{"compound": "cubic scandium oxide", "system": "As-on-O substitution (As(O))", "method": "DD-RSH-CAM", "As–O nearest-neighbour bond length for charge +7 [Å]": 1.78, "Δr(As) from the lattice site, q = +7 [Å]": 1.85}
{"compound": "transition state of the gas-phase oxidative addition Ir(EtCp)(CO) + NH3 → IrH(EtCp)(NH2)(CO)", "system": "on the S = 0 spin surface", "method": "ωB97X-D3(BJ)", "breaking N–H bond length [Å]": 1.40, "order of the breaking nitrogen-hydrogen bond from Mayer analysis": 0.29, "distance between the Ir and N atoms of the bond being made [Å]": 2.13, "Mayer bond order of the incipient Ir···N bond": 0.66, "distance between the Ir and H atoms of the bond being made [Å]": 1.63, "Mayer bond order of the incipient Ir···H bond": 0.65}
{"compound": "fluorinated monoclinic HfO2(-111), with 18.3 F per nm²", "system": "one impact of a neutral 25 eV Cl atom, incident along the normal, on a line that passes 1.14 Å from F 1.0 Å above the top and 1.30 Å from Hf 0.5 Å below the top, slab at 0 K, depths below the host's highest atom, negative above it", "method": "r2SCAN molecular dynamics", "remark": "one trajectory, not a mean", "projectile's kinetic energy 35.4 fs into the simulation [eV]": 6.96, "projectile's kinetic energy 41.6 fs into the simulation [eV]": 5.26, "projectile's kinetic energy 74.3 fs into the simulation [eV]": 2.95, "projectile's kinetic energy 106.4 fs into the simulation [eV]": 2.18, "projectile's kinetic energy 152.2 fs into the simulation [eV]": 1.01, "projectile's kinetic energy 211.3 fs into the simulation [eV]": 0.73}
{"compound": "Co_2/TiO2(110) (rutile, clean surface)", "system": "most stable configuration found, no reaction with the surface", "method": "r2SCAN+rVV10", "remark": "this method missed its lab check; an atom lies within the surface; the lowest form lies wholly beneath the top layer; depends on the slab's thickness", "Eb = [n E_adatom/slab − E_cluster/slab − (n − 1) E_slab]/n [eV]": -0.12, "energy to remove one atom from the cluster as an isolated adatom [eV]": -0.23, "cluster binding energy per atom with respect to atoms in vacuum (> 0 if bound) [eV]": 3.25}
{"compound": "Nb(110) surface carrying 13.0 adsorbed fluorine atoms per nm², with no termination before adsorption", "system": "cell area 0.92 nm²", "method": "r2SCAN+rVV10", "mean net atomic charge (Bader) before modification, surface Nb that gains 3 added F neighbours [e]": -0.10, "average Bader charge on surface Nb atoms with 3 added F, after surface modification [e]": 0.65, "mean d(Nb–Nb) of intact back bonds, pre-modification, surface Nb receiving 3 added F [Å]": 2.827, "mean bond distance from surface Nb carrying 3 added F to its back-bonded Nb neighbours, intact bonds, after modification [Å]": 2.852}
{"compound": "Ti/ML-WS2 (single adatom) at 1.5% biaxial tension", "method": "PBEsol", "remark": "the same calculation in r2SCAN+rVV10 missed its lab check on barriers", "Ea for hopping along the fast-diffusion direction [eV]": 0.653}
{"compound": "low-density non-crystalline InGaZnO4 (mass density 5.24 g/cm³)", "system": "O atom (bonded to 2 In and 1 Ga; 2.99 Å from the defect) at an O vacancy (charge +2; the missing O was bonded to 1 In and 2 Ga; nearest metals Ga at 2.0 Å, In at 2.6 Å, Zn at 2.8 Å, Ga at 2.8 Å and Ga at 3.2 Å)", "method": "HSE06 on r2SCAN geometries", "remark": "such values missed their lab check; a learned potential made the glass; includes a lasting rearrangement of the glass", "C_Q (e²qQ/h) of ¹⁷O [MHz]": 4.09}
{"compound": "polar orthorhombic (Pca21) ZrO2 with Mg on 3.12% of the cation sites and Nb on 6.25% of the cation sites", "system": "fully relaxed at zero stress, one Zr29Nb2MgO64 special quasirandom structure, uniform switching path that exchanges the polar and spacer layers", "method": "r2SCAN+rVV10", "remark": "not checked against measurements", "energy of the switched state relative to the initial state, with the dopant sites unchanged [meV per formula unit]": -1.7, "½ΔP on switching, c-axis component [μC/cm²]": 53.3}